Simulation summary

HISS gives a sheet of Ag2RuBr6 [R-3, No. 148] (2 monolayers) an ionization energy of 7.5 eV.
r2SCAN+SOC gives Sb substituting for Ge in Hf5Ge3 [P63/mcm] (1 in 12) (remark: doubtful: it includes the strain energy of another functional's geometry) a substitution energy of 0.7 eV.
HISS gives a (001) film of Co3PtNi2 (about 10 Å thick, with Ru for the outermost Co) a theoretical band gap of 0.0 eV.
GGA-PBEsol predicts that a substitutional Pt impurity at the Cu site in Ti2CuSn [P4/mmm, No. 123] (site fraction 1/8) has a substitution energy of -1.4 eV.
HISS predicts that the (110) surface of CsPSSe2 [Immm] (17.0 Å film) has a theoretical band gap of 2.9 eV.
GGA-PBEsol predicts that YSc2Ni3 [P4/mmm, No. 123] (remark: without LO-TO splitting) has a highest zone-center phonon of 271 cm⁻¹.
r²SCAN gives Ni substituting for Nb (12-fold site) in Nb2B3 [Cmcm] (25% Ni) a density of states within about 0.4 eV of the Fermi level of 0.357 states/eV per atom.
HSE gives CaZnGa3(100) [I-4m2, No. 119] (6.2 Å thick) (remark: doubtful: it includes the strain energy of another functional's geometry) a surface energy of 0.9 J/m².
HISS predicts that Zn substituting for Co in CoPt3 [I4/mmm] (1 in 8) has a density of states within about 0.4 eV of the Fermi level of 0.490 states/eV per atom, a spin polarisation near the Fermi level of -44.06 %, a net spin moment of the cell of 28.89 μB and a largest spin moment on one atom of 2.525 μB.
r2SCANh gives neutral interstitial H in K2Mn3S4 [P2/c, No. 13] (36-atom supercell) (remark: not the ground state) a theoretical widest gap near the Fermi level of 1.626 eV, a theoretical gap between filled and empty levels of 1.626 eV, a net spin moment of the cell of 59 μB and a largest spin moment on one atom of 4.462 μB.
PET-MAD-S 1.6 (machine-learned potential) gives a neutral missing Mo atom (site 3 of 7) in ordered W0.1875Mo0.8125 [Amm2, No. 38] (32-atom cell, Mo-rich growth conditions) a formation energy of 2.9 eV.
MACE-MPA-0 (machine-learned potential) predicts that a neutral missing O atom (site 3 of 5) in Pb2Ti4O9F2 [C2/m, No. 12] (34-atom supercell, referenced to the pure elements) has a formation energy of 4.3 eV.
MS1 gives the (100) surface of TlHgCl3 [Pnma] (9.1 Å film) an electron affinity of 3.7 eV.
rVV10 gives a sheet of In2Sb4Se4Te5 [Cm] (1 layer) (remark: doubtful) an ionization energy of 5.3 eV.
GGA-PBEsol gives a substitutional P impurity at the O site (site 2 of 3) in h-iron(II,III) oxide [Cmcm, No. 63] (site fraction 1/24) a lattice constant a of 2.708 Å, a lattice constant b of 9.733 Å, a lattice constant c of 9.983 Å, a mean distance from the doped site to its 4 nearest neighbours of 2.151 Å and a change in volume per atom of 0.702 %.
HISS gives Ba2CdAsBi(110) [Cmc2_1, No. 36] (9.1 Å thick) (remark: doubtful: it includes the strain energy of another functional's geometry) a surface energy of 0.6 J/m².